compound & symmetry & functional & density of states within about 0.2 eV of the Fermi level [states/eV per atom] & mean Fermi velocity [10⁵ m/s] \\
\hline
CoPtSi & #216 & DFT-PBEsol & 0.495 & 5.806 \\